Simulation summary

formula & symmetry & system & functional & result \\
\hline
K$_2$Cu$_2$ZrS$_4$ & C2/m & - & r2SCAN+rVV10 & net magnetic moment 0.00 μB/atom \\
CaLa$_2$SnO$_6$ & P2$_1$/c & temperature: 300 & Boltzmann equation in r2SCAN & mean lattice thermal conductivity in r2SCAN at 300 K 3.07 W/(m K); lattice thermal conductivity in its worst direction at 300 K by the Boltzmann equation in r2SCAN 2.90 W/(m K); ratio of the best direction's lattice thermal conductivity to the worst's at 300 K by the Boltzmann equation in r2SCAN 1.16; mean width of the phonons, as a share of their frequency, at 300 K by the Boltzmann equation in r2SCAN 3.2 %; share of the lattice thermal conductivity that is tunnelling between modes at 300 K by the Boltzmann equation in r2SCAN 13 % \\